With PBEsol ΔSCF on r2SCAN+rVV10 geometries, we obtain for a C atom (bonded to 3 H and C; one of 2 alike) of intact adsorbed iPrOH on pristine (010) facet of Pnma NiSi (smallest lattice constant b) (coverage 0.89 per nm²) (remark: not checked against measurements; the thin slab distorts; the surface is metastable, as it has a lower form; the hole is probably overscreened in this small cell) a core-level C 1s binding-energy shift (relative to C bonded to 3 H and C in gaseous iPrOH, a mean over 2 such atoms, after adding the adsorbate-free surface's work function) of -0.52 eV.
With r2SCAN meta-GGA, we obtain for Cl trapped at a vacancy of B in TiB2 [P6/mmm] (Cl next to 3 B and 6 Ti) a Bader charge of Cl of -1.23 e and a Bader volume of Cl of 13.7 Å³.
With r2SCAN+rVV10, we obtain for an O atom (in C2H5OZn; bonded to C and Zn) of the adsorbed product of the step O-ZnEt* + N2O → O-Zn(OEt)* + N2 (earlier: ZnEt2 binds at O-H and loses Et as C2H6) on hydroxylated (0001) slab of wurtzite ZnO (bridging OH: 5.6 nm⁻²) (coverage 0.92 per nm²) (remark: the slab has an unscreened polarization field; the product may have lower forms) a bond length O-C of 1.40 Å, a bond length O-Zn of 1.82 Å and a height above the adsorbate-free surface's top heavy atom of 2.6 Å.
Calculations on Ge diffusing by the vacancy mechanism in ZrC [Fm-3m] (on C's site, paired with a vacancy of C) with r2SCAN meta-GGA (remark: not checked against measurements; activation energies built on it missed their lab check) yield a migration barrier (in all three dimensions) of 3.05 eV and a top of the highest hop in which the guest moves (above the lowest guest-vacancy pair) of 2.98 eV.
Calculations on acid hydrolysis of the Y–O bond in the Y2O3 cluster model Y(OH)F(H2O)-OY(OH)2(H2O) by aqueous H3O⁺ (3 further explicit waters, etchant at 1 mol/L, hydrolysis) with ωB97M-V/SMD//B3LYP-D4 (remark: this method missed its lab check; includes the metal's uptake of water; the metal may hold too few waters; forms with a further bridge, which can be much lower, were left out) yield an electronic energy of the reactant complex relative to the separated reactants of -219.8 kJ/mol.
With ωB97X-D3(BJ), we obtain for the gas-phase reaction Ta(CH3O)2(NH2)3 + NH3 → Ta(CH3O)(NH2)4 + CH3OH a Ta-O distance (reacting bond in the first reactant) of 1.89 Å, a Ta-O Mayer bond order (reacting bond in the first reactant) of 1.10, a Hirshfeld charge on the Ta in the first reactant of 0.76 e, a H-N distance (reacting bond in the second reactant) of 1.01 Å and a H-N Mayer bond order (reacting bond in the second reactant) of 1.00.
Calculations on an O atom (bonded to 2 Ga and 1 Zn at 1.81 to 1.97 Å) in amorphous Ga-Zn oxide (Ga:Zn = 1:1) (defect-free, quenched sample 3) with LAK on r2SCAN geometries (remark: such values missed their lab check; a learned potential made the glass) yield a quadrupole coupling C_Q of ¹⁷O of 5.02 MHz.
With LAK on r2SCAN geometries, we obtain for an O atom (neighbours Ga at 1.83 Å (which has 4 O), Ga at 1.95 Å (5 O), Zn at 2.14 Å (4 O), Zn at 2.37 Å (5 O); 2.97 Å from the defect) at an O vacancy (charge +2; the missing O was bonded to 2 Ga and 1 Zn; nearest metals Zn at 2.8 Å, Ga at 2.9 Å, Ga at 3.0 Å, Zn at 3.0 Å and Ga at 3.3 Å) in amorphous gallium-zinc oxide (1:2 Ga:Zn) (remark: such values missed their lab check; a learned potential made the glass; includes a lasting rearrangement of the glass; the sign means little, as η is near 1) a quadrupole coupling C_Q of ¹⁷O of -3.02 MHz and a field-gradient asymmetry η of 0.92.
With RPBE//rev-vdW-DF2, we obtain for the reaction Sc(N(CH3)2)2* → Sc(CH3NCH2)(N(CH3)2)* + H* on Sc/Si-terminated ScSi(010) (axes c < a < b) (remark: this method puts whole depositions too far uphill) a reaction energy (each species adsorbed separately) of -0.41 eV.
With rev-vdW-DF2, we obtain for the reaction RhCl(CO)2* + Al* → Rh(CO)2* + AlCl* on Rh(100) a Rh-Cl distance in the transition state (breaking bond) of 3.47 Å, a Cl-Al distance in the transition state (forming bond) of 2.75 Å, a magnitude of the transition state's imaginary frequency (rigid slab) of 104 cm-1, a net Bader charge on the adsorbate in the transition state of 0.62 e and a zero-point correction to the forward barrier of -0.01 eV.
With RPBE//r2SCAN+rVV10, we obtain for the etch step (*Ge)(*GeH)(*Si)Si(OH) + H2O(g) → (*Ge)(*Si)Si(OH)2 + *GeH2 (H2O breaking the Si-Ge dimer bond) on Si0.5Ge0.5(100)-(2×1):H (one H per dimer atom) (at the Si that starts bonded to O at 1.66, Si at 2.36, Ge at 2.40 and Ge at 2.46 Å, whose 2.46 Å bond breaks, 1.22 nm² cell) (remark: not checked against measurements; one random arrangement of the alloy) an adsorption energy before reaction (negative if bound) of -0.15 eV.
With r2SCAN meta-GGA, we obtain for an O atom (bonded to 1 In and 3 Zn; 2.52 Å from the defect) at interstitial H (charge -1; as a hydroxyl; nearest metals Zn at 2.3 Å, Zn at 2.4 Å, Zn at 2.5 Å, Zn at 2.5 Å and Zn at 2.5 Å) in amorphous indium-zinc oxide (1:3 In:Zn) (remark: not checked against measurements; a learned potential made the glass; it may ionize in a larger cell; metals trap two of the electrons, and in HSE06 such forms are almost never as stable as charge +1; without the cell's charged background, about 0.2 eV higher per unit of positive charge; with the core hole its sign may differ) an initial-state O 1s binding-energy shift (relative to its element's mean in the defect-free film) of -0.02 eV and an initial-state O 1s binding-energy shift (relative to the same atom without the defect) of 0.03 eV.
Calculations on CH3CHCH adsorbed on Al/Cu-terminated θ-CuAl2(101) with RPBE//rev-vdW-DF2 (remark: the same calculation in rev-vdW-DF2 missed its lab check) yield a formation energy (against CH4(g) and H2(g)) of 3.27 eV.
With PBEsol on HSE06 geometries, we obtain for the Si_Hf-Al_Hf associate in monoclinic HfO2 [P2_1/c] (charge 0, spin 1/2, about C1 symmetry, nucleus: O with 4 Hf at 2.14 to 2.32 Å, 2.49 Å from the atom with the most spin) (remark: a lower, rearranged state exists) an isotropic ¹⁷O hyperfine coupling a of -12.2 MHz, an axial ¹⁷O hyperfine coupling b (A∥ = a + 2b) of -8.87 MHz, a quadrupole coupling eQVzz/h of ¹⁷O of -0.86 MHz and a net spin on the atom (in its Voronoi cell) of 0.054 electrons.
With PBEsol on r2SCAN geometries, we obtain for Y diffusing by the vacancy mechanism in Al3Nb [I4/mmm] (on Al's site, paired with a vacancy of Al, rich limits set by the pure elements or spontaneous vacancies, ignoring other compounds) (remark: the same calculation in r2SCAN missed its lab check; diffusion in real samples may be far faster) an activation energy of diffusion with equilibrium vacancies (Nb-rich) of 3.10 eV and an activation energy of diffusion with equilibrium vacancies (Al-rich) of 3.66 eV.
With r2SCAN meta-GGA, we obtain for Pb at the Σ3 (112)[1-10] symmetric tilt grain boundary in bcc Mo (most stable site, one solute atom per 0.73 nm²) a shortest Pb-Mo distance from the solute of 2.82 Å, a Bader charge of the Pb solute of -0.40 e and a Voronoi volume of the Pb solute of 17.4 Å³.